First-principles data

When an O atom (bonded to 1 In and 2 Ga; 2.28 Å from the defect) at interstitial H (charge -1; as H on metal; nearest metals Ga at 1.7 Å, Ga at 1.8 Å, Ga at 2.5 Å, In at 2.8 Å and Ga at 3.2 Å) in amorphous InGaZnO4 (cooled at 270 K/ps) is calculated with HSE06 on r2SCAN geometries (remark: such values missed their lab check; a learned potential made the glass; usually not the lowest form at this charge; includes a lasting rearrangement of the glass), the C_Q (e²qQ/h) of ¹⁷O is 5.61 MHz.